DFT results

tetragonal CaCu2In9 in I41/amd was studied in r2SCAN meta-GGA, where its average volume of calcium atoms by Bader partitioning equals 17.6 Å³, its average volume of copper atoms by Bader partitioning equals 17.9 Å³ and its average volume of indium atoms by Bader partitioning equals 26.5 Å³. Within r2SCAN+rVV10, cubic Ba6In2NF in Fm-3m is found to have an average volume of barium atoms by Bader partitioning of 31.3 Å³, an average volume of indium atoms by Bader partitioning of 59.7 Å³, an average volume of nitrogen atoms by Bader partitioning of 18.1 Å³ and an average volume of fluorine atoms by Bader partitioning of 15.3 Å³. LaRhCu in Imma was studied in r2SCAN meta-GGA, where its average volume of lanthanum atoms by Bader partitioning equals 20.1 Å³, its average volume of rhodium atoms by Bader partitioning equals 20.0 Å³ and its average volume of copper atoms by Bader partitioning equals 14.8 Å³. Within r2SCAN meta-GGA, TiVMo6 in P4/mmm is found to have an average volume of titanium atoms by Bader partitioning of 9.8 Å³, an average volume of vanadium atoms by Bader partitioning of 10.8 Å³ and an average volume of molybdenum atoms by Bader partitioning of 16.9 Å³.